Computed values

## TiTaZn4 in F-43m
DFT (r2SCAN) results
intraband plasma frequency: 2.56 eV
RMS Fermi velocity: 2.60 ×10⁵ m/s
ρ0λ product: 21.8 ×10⁻¹⁶ Ω m²

## tetragonal Ni₂Ca₅Sb in I4/mcm
DFT (r2SCAN) results
intraband plasma frequency: 2.13 eV
RMS Fermi velocity: 3.04 ×10⁵ m/s
ρ0λ product: 34.9 ×10⁻¹⁶ Ω m²
minimum unscreened plasma frequency: 1.26 eV
maximum Drude plasma frequency: 2.46 eV
product of resistivity and electron mean free path along the most favourable axis: 27.0 ×10⁻¹⁶ Ω m²

## orthorhombic Tl₂PdSr in Cmcm
DFT (r2SCAN) results
intraband plasma frequency: 4.44 eV
RMS Fermi velocity: 5.98 ×10⁵ m/s
ρ0λ product: 16.3 ×10⁻¹⁶ Ω m²
minimum unscreened plasma frequency: 3.93 eV
maximum Drude plasma frequency: 4.87 eV
product of resistivity and electron mean free path along the most favourable axis: 13.3 ×10⁻¹⁶ Ω m²

## rhombohedral Ag₆RhBa₈ in R-3
DFT (r2SCAN) results
intraband plasma frequency: 1.84 eV
RMS Fermi velocity: 2.80 ×10⁵ m/s
ρ0λ product: 43.0 ×10⁻¹⁶ Ω m²
minimum unscreened plasma frequency: 1.77 eV
maximum Drude plasma frequency: 1.97 eV
product of resistivity and electron mean free path along the most favourable axis: 38.4 ×10⁻¹⁶ Ω m²

## tetragonal RhTcNaP₂ in I-4m2
DFT (r2SCAN) results
intraband plasma frequency: 3.45 eV
RMS Fermi velocity: 3.62 ×10⁵ m/s
ρ0λ product: 16.3 ×10⁻¹⁶ Ω m²
minimum unscreened plasma frequency: 3.43 eV
maximum Drude plasma frequency: 3.46 eV
product of resistivity and electron mean free path along the most favourable axis: 16.1 ×10⁻¹⁶ Ω m²

## rhombohedral Mn₃NdBa₄O₁₂ in R-3m
r²SCAN+U results
intraband plasma frequency: 0.70 eV
RMS Fermi velocity: 0.66 ×10⁵ m/s
ρ0λ product: 74.2 ×10⁻¹⁶ Ω m²
minimum unscreened plasma frequency: 0.58 eV
maximum Drude plasma frequency: 0.76 eV
product of resistivity and electron mean free path along the most favourable axis: 68.0 ×10⁻¹⁶ Ω m²

## Sc5BSe4 in I4/m
DFT (r2SCAN) results
intraband plasma frequency: 3.59 eV
RMS Fermi velocity: 5.09 ×10⁵ m/s
ρ0λ product: 19.7 ×10⁻¹⁶ Ω m²
minimum unscreened plasma frequency: 3.31 eV
maximum Drude plasma frequency: 4.09 eV
product of resistivity and electron mean free path along the most favourable axis: 16.3 ×10⁻¹⁶ Ω m²

## orthorhombic RhNbTa₁₄ in Cmmm
DFT (r2SCAN) results
intraband plasma frequency: 5.18 eV
RMS Fermi velocity: 4.29 ×10⁵ m/s
ρ0λ product: 8.41 ×10⁻¹⁶ Ω m²
minimum unscreened plasma frequency: 4.01 eV
maximum Drude plasma frequency: 6.54 eV
product of resistivity and electron mean free path along the most favourable axis: 5.45 ×10⁻¹⁶ Ω m²